PET-OMat-S (machine-learned potential) gives AuBi<sub>2</sub>LaZn (space group P3m1, #156) a ΔE<sub>f</sub> of -0.43 eV per atom.

TPSS gives AsCaRh (space group P4<sub>2</sub>/mmc, #131) a ΔE<sub>f</sub> of -0.23 eV per atom.

DFT-PBEsol predicts that BaIrK<sub>2</sub>O<sub>4</sub> (space group I-4m2, #119) has a ΔE<sub>f</sub> of -1.61 eV per atom.

RPA@r²SCAN predicts that AlPSSe3 (space group P1) has a ΔE<sub>f</sub> of -0.57 eV per atom.

DFT-PBEsol predicts that Ag<sub>2</sub>CuS<sub>3</sub>SeV (space group Cm, #8) has a ΔE<sub>f</sub> of -0.45 eV per atom.

PET-OMat-S (machine-learned potential) gives B<sub>3</sub>InN<sub>2</sub>Sb<sub>2</sub> (space group Pmm2, #25) (remark: doubtful: it includes the strain energy of another functional's geometry) a ΔE<sub>f</sub> of 0.91 eV per atom.

SG4 predicts that CuS<sub>3</sub>SnY (space group P2<sub>1</sub>/m, #11) has a ΔE<sub>f</sub> of -1.07 eV per atom.

r²SCAN+D3(BJ) predicts that S<sub>2</sub>Se<sub>4</sub>Ta<sub>2</sub>Zr (space group P3m1, #156) has a ΔE<sub>f</sub> of -1.15 eV per atom.